DFT results

CdI2-type S2Si (P-3m1), Nb_Si center, 6.25% Nb | HSE06+D3(BJ) (remark: doubtful: the cells may differ in a second way, such as a distortion that only some of them made, so their differences needn't come from the stated change) | theoretical largest spacing between adjacent energy levels near the Fermi level: 0.906 eV | theoretical HOMO-LUMO gap: 0.906 eV
Bi3In12Sn (P4/mmm), Sn_Bi (q = 0) center (site 1 of 2), 32-atom cell, from the pure elements | DFT-r2SCAN (remark: doubtful: it relaxed to a cell whose proportions differ from the given one's by over 8%) | defect formation enthalpy ΔHf: 0.16 eV
Zr2Co2Au (P4/mbm), (100) surface, 10.4 Å film | DFT-r2SCAN | surface formation energy: 2.05 J/m²
Ni5SiTi (P4/mmm), Fe_Ni center (12-fold site), 1 in 20 | optB86b-vdW | density of states within about 0.4 eV of the Fermi energy: 0.433 states/eV per atom